First-principles data

Tl substituting for Cd in Rb2K2CdBi2 in R-3m (1 in 4) was studied in r2SCAN meta-GGA, where its substitution energy E_sub equals 1.02 eV.

A film, in (10-11) orientation, of Ti4Mo3 (about 11 Å thick ({433} on the underlying cubic axes)) was studied in HSE06 hybrid DFT, where its computed electronic band gap equals 0.00 eV.

Within DFT (PBEsol), a (0001) slab of trigonal Pd2SnSe3 in P-3m1, #164 (5.0 Å film) is found to have a DOS near EF (about ±0.2 eV) of 0.637 states/eV per atom.

trigonal MgSc2SnO6 in P-3m1, #164 was studied in DFT (PBEsol), where its formation energy equals -2.67 eV/atom.

The neutral Pt vacancy in tetragonal Pt2AgGa2 in P4/mbm, #127 (30-atom cell, from the pure elements) was studied in PET-OMAD-S (machine-learned potential), where its energy of formation equals 1.39 eV.

Within HSE06 hybrid DFT, a (010) slab of monoclinic ordered Rb0.2Na0.8I in C2/m, #12 (9.3 Å film) is found to have a computed lowest direct bandgap of 4.235 eV.

Within HSE12, a neutral Mo antisite on the Se site (site 3 of 6) in monoclinic TaWMoSe6 in Cm, #8 (27-atom cell) is found to have a DOS near EF (about ±0.4 eV) of 0.208 states/eV per atom.

Within HSE06 hybrid DFT, K2Na2Ag2SbBi in Pm is found to have a formation energy of -0.38 eV/atom.

SrCu2Se2 in P-3m1 was studied in HSE06 hybrid DFT, where its computed lowest direct bandgap equals 1.659 eV and its mh* (harmonic average over directions) equals 0.318 m_0.

rhombohedral CsRb2Ag3As2 in R-3m, #166 was studied in PET-MAD-S 1.6+D3(BJ) (machine-learned potential), where its formation energy equals -0.43 eV/atom.

Within SCAN+rVV10, cubic Ag12InAu3 in Im-3m, #229 is found to have a DOS near EF (about ±0.4 eV) of 0.248 states/eV per atom.

Within HISS, orthorhombic Ru2Co3 in Immm, #71 is found to have a net magnetization of 1.32 μB/atom.

A (100) slab of tetragonal PtAu3 in I4/mmm, #139 (8.2 Å film) was studied in r2SCAN meta-GGA, where its DOS near EF (about ±0.2 eV) equals 0.334 states/eV per atom.

Within r2SCAN+SOC, Bi substituting for Sn (next to 2 Ge and 2 Sn) in Si2GeSn in Pmm2 (1 in 8) is found to have a DOS near EF (about ±0.4 eV) of 0.173 states/eV per atom.

A (110) slab of tetragonal V2Mo in I4/mmm, #139 (12.8 Å film) was studied in WC, where its DOS near EF (about ±0.2 eV) equals 1.191 states/eV per atom.

Bi substituting for Ag in rhombohedral Ag3NO3Se in R3c, #161 (1 in 12) was studied in r2SCAN meta-GGA, where its computed widest band gap in the vicinity of the Fermi level equals 0.839 eV and its computed E_LUMO − E_HOMO equals 0.138 eV.

orthorhombic Sr2CdSb2 in Cmc2_1, #36 was studied in DFT-LDA (remark: doubtful: it includes the strain energy of another functional's geometry), where its formation energy equals -0.86 eV/atom.

A (100) slab of tetragonal Cs2PdHgCl6 in I4/mmm, #139 (7.4 Å film) was studied in r2SCAN meta-GGA, where its E_vac − E_VBM equals 6.27 eV.

Zn substituting for Al in tetragonal CdAl2Te4 in P-42m, #111 (1 in 8) was studied in HSE06 hybrid DFT, where its substitution energy E_sub equals 1.19 eV.

Within r2SCAN meta-GGA, a (100) slab of tetragonal Rh3Ni in I4/mmm, #139 (7.4 Å film) is found to have a DOS near EF (about ±0.2 eV) of 1.335 states/eV per atom, a spin polarization near the Fermi level of -26.11 % and a highest spin magnetic moment among all atomic sites of 1.032 μ_B.

Within MACE-MPA-0 (machine-learned potential), monoclinic SrAuSbTe3 in P2_1/m, #11 is found to have a frequency of the lowest Γ-point optical mode (negative values denote imaginary frequencies) of 28.31 1/cm.

Within SevenNet-l3i5 (machine-learned potential), the neutral Ba vacancy (site 1 of 2) in trigonal Ba3Sc2NbO9 in P-3m1, #164 (30-atom cell, from the pure elements) is found to have an energy of formation of 8.45 eV.

tetragonal LiCuAg2Cl4 in I-42m, #121 was studied in SOGGA, where its formation energy equals -0.72 eV/atom.

Within DFT (PBEsol), a (001) slab of tetragonal FePt2 in I4_1/amd, #141 (5.7 Å film) is found to have a surface energy γ of 2.63 J m-2.